* MoSSe [P3m1]: PET-OMat-S+D3(BJ) (machine-learned potential) energy relative to the P-6m2 order with 35% unlike pairs -0.524 meV/atom